Computed values

With PBEsol, we obtain for delafossite CuLaO₂ a single-crystal elastic constant C33 of 206.3 GPa, a single-crystal elastic constant C44 of 10.44 GPa and a VRH Poisson's ratio of 0.389.

With SevenNet-0 (machine-learned potential), we obtain for PdAuInGe (space group No. 156) (remark: doubtful: it relaxed to a cell whose proportions differ from the given one's by over 8%) a single-crystal elastic constant C44 of 14.34 GPa and a VRH Poisson's ratio of 0.448.